[HSE] β-Ga2O3 (C2/m), Pd on Ga's site, charge 0, spin 1/2, on the Ga site with 6 O at a mean 2.00 Å, about C1 symmetry, nucleus: Ga with 6 O at 1.89 to 2.10 Å, 3.08 Å from the atom with the most spin (remark: the isotropic part lacks core polarization): ⁶⁹Ga principal hyperfine coupling constant (smallest in magnitude) = -22.1 MHz, ⁶⁹Ga A-tensor eigenvalue of intermediate magnitude = -23.4 MHz, largest-magnitude principal value of the ⁶⁹Ga hyperfine tensor = -24.3 MHz
[HSE] hexagonal GaN, As–Be defect pair (As_{N}–Be_{Ga}), charge 0, spin 1/2, about Cs symmetry, nucleus: Ga with 3 N at 1.92 to 1.93 Å and 1 As at 2.30 Å, 2.3 Å from the atom with the most spin (remark: the isotropic part lacks core polarization): ⁶⁹Ga principal hyperfine coupling constant (smallest in magnitude) = -27.9 MHz, ⁶⁹Ga A-tensor eigenvalue of intermediate magnitude = -43.2 MHz, largest-magnitude principal value of the ⁶⁹Ga hyperfine tensor = -43.5 MHz